{"formula": "CsCl-type nickel monoaluminide(1 1 0) slab", "case": "10.1 Å thin film", "xc": "DFT-PBE", "DOS near EF (about ±0.2 eV) [states/eV per atom]": 0.487}
{"formula": "In₂AlPSb₂", "sg": "Cm, no. 8", "xc": "DFT-PBEsol", "Voigt–Reuss–Hill shear modulus [GPa]": 27.17, "VRH Young's modulus [GPa]": 69.88, "VRH Poisson's ratio": 0.286, "estimated Vickers hardness (empirical correlation) [GPa]": 4.102, "longitudinal wave speed cL in a polycrystal [km s⁻¹]": 4.241}
{"formula": "Al₂CTe(11-20) slab", "sg": "R3m, no. 160", "case": "5.4 Å thin film", "xc": "DFT-PBEsol", "VBM depth below vacuum [eV]": 4.4}
{"formula": "WPb2", "sg": "P6222", "case": "(0001) surface, 7.6 Å film", "xc": "DFT-PBEsol", "DOS near EF (about ±0.2 eV) [states/eV per atom]": 1.246}
{"formula": "S (sulphur)", "sg": "P3₂21, no. 154", "case": "substitutional Sb atom, 1 in every 27 substituted", "xc": "HSE06@PBE", "computed HOMO-LUMO gap [eV]": 1.540, "total spin magnetic moment of the cell [Bohr magnetons]": 1, "highest spin magnetic moment among all atomic sites [Bohr magnetons]": 0.282}
{"formula": "Y2In2Ga3AlN8", "sg": "Pm", "xc": "LAK", "me* [mₑ]": 0.19}
{"formula": "AlBAs₂(11-20) slab", "sg": "R3m, no. 160", "case": "7.4 Å thin film", "xc": "DFT-PBE", "surface energy σ [J/m2]": 0.5}
{"formula": "CdZnTe₂(1 1 0) slab", "sg": "I-42d, no. 122", "case": "8.9 Å thin film", "xc": "bond-order (force field)", "surface energy σ [J/m2]": 0.6}
{"formula": "WMoO₆", "sg": "P4cc, no. 103", "xc": "DFT-PBE", "computed largest energy gap near the Fermi level [eV]": 0.538, "computed HOMO-LUMO gap [eV]": 0.538}
{"formula": "columbite titania(1 0 0) slab", "case": "6.8 Å thin film", "xc": "DFT-PBEsol", "VBM depth below vacuum [eV]": 7.8, "measured": "TiO2 (phase not stated): ionisation energy 7.3 eV"}
{"formula": "Sr₈Pt₃Au₅As₈", "sg": "Amm2, no. 38", "xc": "DFT-PBE", "average volume per atom [A^3/atom]": 25}
{"formula": "alpha-quartz silicon dioxide(0001) slab", "sg": "P3₂21, no. 154", "case": "9.1 Å thin film", "xc": "PBEsol+D3", "EA [eV]": 4.7, "measured": "SiO2 (phase not stated): electron affinity 0.9 eV"}